Simulation summary

Crystal, Symmetry, expt., Functional, Remark, Result
VTcBr6, "P4_2/m, No. 84", -, r²SCAN+U+rVV10, -, largest local moment 2.34 μB; saturation magnetization 0.00 T; min(E_non-FM) − EFM -178 meV per magnetic atom
Cs3Co2O5, "P1, No. 1", -, r²SCAN+U, -, largest local moment 2.89 μB; saturation magnetization 0.06 T; min(E_non-FM) − EFM -248.4 meV per magnetic atom
MoFe2 Laves phase, "P6_3/mmc, No. 194", -, r2SCAN, -, largest local moment 2.72 μB; saturation magnetization 1.60 T; absolute DOS spin polarization at EF 0.0 %; min(E_non-FM) − EFM 23 meV per magnetic atom
NiFeSiO4, "Imma, No. 74", -, r²SCAN+U, the magnetic order is undecided, largest local moment 3.48 μB; saturation magnetization 1.03 T; min(E_non-FM) − EFM 0.0 meV per magnetic atom
CuTi2O5, "C2/m, No. 12", -, r2SCAN, -, largest local moment 0.57 μB
Na2CoGeO4, "Pmn2_1, No. 31", "Na2CoGeO4 (phase not stated): ordered moment = 3 μB (for Co, 1.2 K)", r²SCAN+U, the magnetic order is undecided, largest local moment 2.49 μB; saturation magnetization 0.33 T; min(E_non-FM) − EFM 0.0 meV per magnetic atom
CuFeF6, "R32, No. 155", -, PBE, -, largest local moment 3.52 μB; saturation magnetization 0.00 T; min(E_non-FM) − EFM -65 meV per magnetic atom
Li2Mn4Au3, "Amm2, No. 38", -, r2SCAN, -, largest local moment 4.12 μB; saturation magnetization 0.00 T; absolute DOS spin polarization at EF 0.0 %; min(E_non-FM) − EFM -276.2 meV per magnetic atom
Na5CoO4F2, "P-1, No. 2", -, r2SCAN, -, largest local moment 2.86 μB; saturation magnetization 0.00 T; min(E_non-FM) − EFM -44 meV per magnetic atom
Li2Mn3CuP3, "P-4m2, No. 115", -, r2SCAN, -, largest local moment 3.78 μB; saturation magnetization 0.00 T; min(E_non-FM) − EFM -500 meV per magnetic atom
FeVI, "P-3m1, No. 164", -, r²SCAN+rVV10, -, largest local moment 2.70 μB; saturation magnetization 0.13 T; absolute DOS spin polarization at EF 5 %
RbPd4S2, "Cmmm, No. 65", -, r²SCAN+rVV10, the magnetic order is undecided, largest local moment 0.08 μB; saturation magnetization 0.04 T; absolute DOS spin polarization at EF 10 %; min(E_non-FM) − EFM 1 meV per magnetic atom
Fe3O2F5, "C222_1, No. 20", -, r²SCAN+U, -, largest local moment 4.05 μB; min(E_non-FM) − EFM -166.2 meV per magnetic atom
Ag2MnTe3, Imm2, -, r2SCAN, -, largest local moment 4.01 μB; saturation magnetization 0.21 T; absolute DOS spin polarization at EF 50 %; min(E_non-FM) − EFM 30 meV per magnetic atom
Fe3B, Cmcm, Fe3B (phase not stated): saturation magnetisation = 1.608 T, PBE, -, largest local moment 2.28 μB; saturation magnetization 1.77 T; absolute DOS spin polarization at EF 25 %; min(E_non-FM) − EFM 39 meV per magnetic atom
NiFe2F6, "C2/m, No. 12", -, r²SCAN+U, -, largest local moment 3.46 μB; saturation magnetization 0.63 T; min(E_non-FM) − EFM -11 meV per magnetic atom